First-principles data

DFT (r2SCAN) run on Ga9Ni2Sc3 (Immm) finished: L* (CIELAB colour) = 80, CIELAB a* = 0.00, b* value = 2, chroma C* = 2